Simulation summary

Within r2SCAN, IrBe [Pm-3m] is found to have a density of 15.48 g/cm³, an energy above competing phases of -121 meV/atom, a cohesive energy of 6.04 eV/atom and a states at Fermi level of 0.57 per eV per atom. Within r2SCAN+U, titanium orthosilicate [I41/a, No. 88] is found to have a volume of 8.9 Å³ per atom. Within r2SCAN+rVV10, Ge2SbSc3Te8 [Cm, No. 8] (remark: without LO-TO splitting) is found to have a top optical phonon of 233 cm⁻¹. Ba16GeO17 [P21/m, No. 11] was studied in r2SCAN+rVV10, where its density equals 5.95 g/cm³, its energy above competing phases equals 37 meV/atom and its cohesive energy equals 5.34 eV/atom.